{"formula": "silver monoiodide (AgI)", "sg": "P63/mmc, No. 194", "xc": "r2SCAN+D4", "minimum splitting between the top two valence bands near the VBM [eV]": 0.00, "m_h* along the lightest direction [m_e]": 0.65, "hole effective mass in the heaviest direction [m_e]": 12.31, "energy separation to the next band at the valence band maximum [eV]": 0.00}